| Crystal | Space group | Functional | Remark | Result |
|---|---|---|---|---|
| Pd<sub>8</sub>Te | I4/mmm, no. 139 | r²SCAN+rVV10 | - | magnetic moment per atom 0.0 μB/atom |
| TiZnGa<sub>2</sub> | P4/mmm, no. 123 | isotropic Eliashberg theory in r²SCAN | - | T<sub>c</sub> (iso. Eliashberg, r2SCAN, incl. any SOC correction) 0.0 K |
| Sm2InTe | P4/mmm | r2SCAN meta-GGA | 4f moments left out | magnetic moment per atom 0.0 μB/atom |
| (11-1)-oriented Sr<sub>2</sub>LuPaO<sub>6</sub> surface | P2<sub>1</sub>/c, no. 14 | r2SCAN meta-GGA | - | surface energy σ 1.1 J m-2 |